DFT results

formula; functional; remark; result
Fd-3m MgCu2(111) on P-6m2 WN(0001); r²SCAN+rVV10; -; "work of separation (WoS) 4.93 J/m²; shortest nearest-neighbor distance across the interface 2.64 Å; Φ(film) − Φ(substrate) -0.78 eV"
NbP (103) (I4₁md) on a MoC (101̄0) (P6̄m2) substrate; r²SCAN+rVV10; -; "work of separation (WoS) 3.33 J/m²; shortest nearest-neighbor distance across the interface 1.77 Å; Φ(film) − Φ(substrate) -0.35 eV"
PbBr₂ (001) (Pnma) on a Bi₂O₂S (021) (Pnnm) substrate; r²SCAN+rVV10; -; "work of separation (WoS) 0.32 J/m²; shortest nearest-neighbor distance across the interface 2.26 Å; interface dipole barrier 0.64 eV"
Fm-3m CaF2(110) on I4/mmm BaO2(001); r²SCAN+rVV10; -; "work of separation (WoS) 0.88 J/m²; shortest nearest-neighbor distance across the interface 2.28 Å; interface dipole barrier -0.35 eV"
Cr₃C (010) (Pnma) on a Cu₃Al (100) (Pmmn) substrate; r²SCAN+rVV10; -; "work of separation (WoS) 4.46 J/m²; shortest nearest-neighbor distance across the interface 2.40 Å; Φ(film) − Φ(substrate) -0.51 eV"
Ag₂F (011̄1) (P3̄m1) on a SmSI (0001) (R3̄m) substrate; r²SCAN+rVV10; this method failed a lab check: work of separation; work of separation (WoS) 0.36 J/m²
K-terminated KMgF₃ (001)–W (110) interface; r²SCAN+rVV10; this method failed a lab check: a work of adhesion's change between two substrates; "interfacial cleavage energy 0.30 J/m²; work of adhesion (lesser of the work of separation and twice the metal surface energy) 0.30 J/m²; wetting angle 158 degrees"
ScAlN₂ (010) (Pmc2₁) [wurtzite (10-10)] on a KI (100) (Fm3̄m) substrate; r²SCAN+rVV10; -; "work of separation (WoS) 0.89 J/m²; shortest nearest-neighbor distance across the interface 2.78 Å; interface dipole barrier 0.40 eV"